Calculated properties

1. cubic VCo7 (#225), neutral vacant vanadium site, 32 atoms per supercell: r2SCAN+rVV10 (remark: doubtful) electronic DOS in a window of about ±0.4 eV centered on the Fermi energy 0.788 states/eV per atom, electron spin polarization in an energy window around E_F -65.78 %, total spin moment m_s of the cell 42.88 μB, largest single-site spin moment (m_max) 2.049 μB